Calculated properties

DFT (PBE) predicts that HfMo$_{2}$N$_{3}$ (Immm) has a DOS within ~0.2 eV of E$_{F}$ of 0.456 states/eV per atom. DFT-LDA gives HfZrCN (R3m) (-2.4% biaxial strain in the (0001) plane) a DOS within ~0.2 eV of E$_{F}$ of 0.246 states/eV per atom and a ⟨v$_{F}$⟩ of 8.445 10⁵ m/s. WC predicts that ZnSnPAs (R3m) has a DOS within ~0.2 eV of E$_{F}$ of 0.127 states/eV per atom. DFT (r2SCAN) gives TiSi$_{3}$C$_{4}$ (Cm) a DOS within ~0.2 eV of E$_{F}$ of 0.182 states/eV per atom. DFT (r2SCAN) gives Hf2TiMoC4 (C2/m) (-0.5% uniaxial strain along [010]) a DOS within ~0.2 eV of E$_{F}$ of 0.334 states/eV per atom, an energy relative to the unstrained structure of 0.446 meV per atom and a stress along the uniaxial loading direction (positive for tension) of -2.443 GPa. r2SCAN+rVV10 gives ZrNiSi$_{2}$ (Pmn2$_{1}$) a DOS within ~0.2 eV of E$_{F}$ of 0.256 states/eV per atom. DFT (PBEsol) gives LaB6 (Pm-3m) (-3% biaxial strain in the (111) plane) a DOS within ~0.2 eV of E$_{F}$ of 0.133 states/eV per atom, an energy relative to the unstrained structure of 19.77 meV per atom and an avg. in-plane stress (+ = tension) of -10.36 GPa. DFT (PBEsol) gives PtNi$_{3}$Al$_{4}$ (P4/mmm) a DOS within ~0.2 eV of E$_{F}$ of 0.396 states/eV per atom.